Relaxed structures from a DFT study of the gas-phase abstraction Co(EtCp)2 + H → Co(cyclo[C(CHCH3)CHCHCHCH])(EtCp) + H2

They can include metastable forms and fragments. Learned potentials proposed many of the starting structures.

The reactants' complex (14 C, 1 Co and 19 H atoms, triplet), relaxed in ωB97X-D3(BJ):
34
pbc="F F F"
Co 0.548 0.063 -1.001
C 0.018 -1.199 2.843
H -0.155 -2.286 2.815
H 0.004 -0.885 3.898
H -0.827 -0.713 2.331
C 1.345 -0.832 2.182
H 1.527 0.251 2.287
H 2.174 -1.328 2.717
C 1.428 -1.193 0.722
C 2.487 -0.803 -0.164
H 3.347 -0.195 0.118
C 2.214 -1.295 -1.454
H 2.831 -1.17 -2.343
C 0.948 -1.976 -1.395
H 0.506 -2.569 -2.195
C 0.491 -1.93 -0.03
H -0.428 -2.381 0.341
C -2.989 0.126 0.233
H -4.055 -0.141 0.154
H -2.396 -0.801 0.198
H -2.836 0.585 1.223
C -2.574 1.073 -0.891
H -3.196 1.986 -0.852
H -2.785 0.606 -1.867
C -1.122 1.473 -0.855
C -0.303 1.756 -2.013
H -0.648 1.722 -3.047
C 0.975 2.195 -1.567
H 1.815 2.473 -2.203
C 0.968 2.154 -0.153
H 1.813 2.387 0.496
C -0.322 1.729 0.283
H -0.625 1.589 1.321
H -0.176 -0.469 -2.134
